Computed values

[r2SCAN] Ti9Sc8ZnN18 [R-3m, no. 166], (0001) face: work function = 4.4 eV
[r2SCAN] Mg2Au [P4/nmm], (001) surface: work function = 3.6 eV
[r2SCAN] B8 beryllium telluride, (11-20) face: work function = 5.9 eV
[r²SCAN+rVV10] GaYH2 [Cmcm, no. 63], (111) face: work function = 3.9 eV
[r2SCAN] Al5Cu4Ni [C2/m, no. 12], (11-1) face, no spin: work function = 4.3 eV
[r2SCAN] Al3PtCo2 [P-3m1, no. 164], (11-20) face: work function = 4.9 eV
[r2SCAN] W3Ti [Immm, no. 71], (112) face: work function = 4.8 eV
[r²SCAN+rVV10] Ge5AsTe4 [I4/mmm, no. 139], (103) face: work function = 4.8 eV
[r2SCAN] SnPbPd6 [P4/mmm, no. 123], (113) face: work function = 4.5 eV
[r2SCAN] LiY2Mg2AlB12 [Pnma], (101) surface: work function = 3.7 eV
[r2SCAN] Pr2BC2 [C2/m, no. 12], (10-3) face: work function = 3.2 eV
[r²SCAN+rVV10] Y5GeTe4 [I4/m, no. 87], (310) face: work function = 3.1 eV
[r2SCAN] La4Ni3O10 [I4/mmm], (110) surface: work function = 5.1 eV
[r2SCAN] Rh4Si3As [Cmc2_1, no. 36], (100) face: work function = 4.9 eV
[r2SCAN] Ti6ON [P-31c, no. 163], (11-23) face: work function = 3.5 eV
[r2SCAN] CoWZr [Imma, no. 74], (301) face: work function = 3.9 eV
[r2SCAN] Y3Se2S [Immm, no. 71], (150) face: work function = 2.5 eV
[r2SCAN] RuTcY [Cmcm, no. 63], (100) face: work function = 3.5 eV
[r2SCAN] MgPt5Si [P4/mmm], (111) surface: work function = 5.0 eV
[r²SCAN+D4] W6Ta [R-3m, no. 166], (10-10) face: work function = 4.2 eV
[r²SCAN+rVV10] In4MgN5 [I-4, no. 82], (210) face: work function = 5.2 eV
[r2SCAN] HgLi3 [Pm-3m, no. 221], (221) face: work function = 3.0 eV
[r2SCAN] Pd3Co2 [R-3m, no. 166], (01-15) face: work function = 4.9 eV
[LDA] Pd3Zn [P4/mmm], (102) surface: work function = 5.4 eV
[r2SCAN] Sm4TaN5 [C2/m], (110) surface: work function = 2.5 eV
[r2SCAN] TaTiSr2O6 [Fm-3m, no. 225], (210) face: work function = 2.1 eV
[r2SCAN] LuGa3 [P63/mmc], (10-11) surface: work function = 4.2 eV
[r2SCAN] ScPtAl [Pnma], (001) surface: work function = 3.6 eV
[r2SCAN] CdAu6Y2 [I4/mmm, no. 139], (114) face: work function = 4.0 eV
[r2SCAN] L12 scandium trialuminide [Pm-3m, no. 221], (111) face: work function = 4.4 eV
[r2SCAN] CdZnP4 [C2221], (101) surface: work function = 5.0 eV
[r2SCAN] Lu2Sc4SiS5 [Cmcm], (110) surface: work function = 2.8 eV